glassy Si0.54Al0.46O1.77 by r2SCAN+rVV10 (remark: a learned potential made the glass) -> average Born effective charge of Al 2.73 e, average Born effective charge of O -1.67 e, average Born effective charge of Si 3.16 e
amorphous Zr36La26Si26Ti12 oxide by r2SCAN+rVV10 (remark: a learned potential made the glass) -> average Born effective charge of La 4.23 e, average Born effective charge of O -2.31 e, average Born effective charge of Si 3.41 e, average Born effective charge of Ti 4.43 e, average Born effective charge of Zr 4.99 e